Computed values

Crystal, Symmetry, System, Method, Remark, Result
UGeO4, I41/a, "neutral Ge-on-U antisite, 24-atom cell, from the pure elements", PET-OMat-S (machine-learned potential), -, E_form 5.42 eV
tetragonal VRu3Ge2, "P4/mmm, no. 123", -, PBEsol, -, transverse elastic wave velocity in the polycrystal 3.191 km s⁻¹; Debye characteristic temperature from elastic data 447.8 K
monoclinic Sb2SSeTe, "Cm, no. 8", -, HSE06+D3, -, a 20.33 Å; b-axis length 4.032 Å; lattice constant c 13.49 Å; density 5.652 g/cm^3; mean distance to the closest neighbouring atom 2.709 Å; β (conventional cell) 129.8 deg
La5Ga2, C2/c, "(100) surface, 8.0 Å film", vdW-DF-cx, -, DOS near E_F (about ±0.2 eV) 1.269 states/eV per atom
cubic Fe14CoPt, "Pm-3m, no. 221", -, PBEsol, -, DOS near E_F (about ±0.4 eV) 0.842 states/eV per atom; spin polarization P close to the Fermi level 11.42 %; largest atomic spin magnetic moment 2.535 μB
trigonal Pt3CuAl6, "P3m1, no. 156", "(11-20) surface plane, 6.3 Å thick film", optB88-vdW, -, electron work function 4.70 eV
orthorhombic Ti4Ir27Rh, "Cmmm, no. 65", -, SCAN, -, DOS near E_F (about ±0.4 eV) 0.715 states/eV per atom
orthorhombic Nb3Ru, "Cmcm, no. 63", "(001) surface plane, 4.5 Å thick film", MS-B86bl, -, DOS near E_F (about ±0.2 eV) 1.255 states/eV per atom
rhombohedral AuSn2Sb, "R-3m, no. 166", -, PBEsol, -, volume per atom 25.1 Å³/atom
CrPd4, I4/m, "(110) surface, 12.9 Å film", r2SCAN, not the ground state, electron work function 4.64 eV
triclinic AlGa4NP4, "P1, no. 1", -, LDA, doubtful: it includes the strain energy of another functional's geometry, ΔH_f -0.46 eV atom⁻¹
tetragonal Hf3Se, "I-4, no. 82", "(110) surface plane, 15.3 Å thick film", AM05, -, calculated VBM–CBM gap 0.00 eV